A neutral vacant Ge site (next to 2 Ge, 1 Mo and 5 Pt) in Ge$_3$MoPt$_2$ (space group Pmc2$_1$) (24-atom supercell) was studied in PBEsol, where its electronic DOS in a window of about ±0.4 eV centered on the Fermi energy equals 0.367 states/eV per atom. A neutral vacant Sn site in Ca$_3$Sn (space group P6$_3$/m) (24-atom supercell) was studied in PBEsol, where its electronic DOS in a window of about ±0.4 eV centered on the Fermi energy equals 0.694 states/eV per atom.